Compound & Space group & System & Theory & Remark & Result \\
\hline
MgSnSe2 & P4/mmm & - & DFT-HSE06 & doubtful: it includes the strain energy of another functional's geometry & formation energy -0.81 eV per atom \\
Cu$_{2}$HgSiS$_{2}$TeSe & No. 1 & biaxially strained by -4.5% in the (001) plane, cell otherwise fixed & DFT-HSE06 & - & calculated E$_{g}$ 1.53 eV \\
FeMn$_{2}$PtNi$_{4}$ & No. 47 & - & DFT-PBEsol & not the ground state; doubtful: it relaxed to a cell whose proportions differ from the given one's by over 8% & net magnetization 1.29 μ_B/atom \\
CaMgMo$_{2}$N$_{6}$ & No. 1 & - & PET-OMAD-S (machine-learned potential) & - & formation energy -0.63 eV per atom \\
HfTi$_{2}$Al$_{2}$N$_{5}$ & No. 166 & - & PET-OMat-S (machine-learned potential) & - & formation energy -1.48 eV per atom \\
FeCo$_{3}$Pt & No. 11 & - & EAM (force field) & - & atomic volume 11.7 Å3/atom \\
SrNi$_{2}$Sn$_{2}$ & No. 139 & - & DFT-r2SCAN & - & mean density of states in a window of roughly ±0.2 eV centred on E$_{F}$ 0.612 states/eV per atom \\
rock salt AmP & - & - & MS-B86bl & - & net magnetization 3.00 μ_B/atom \\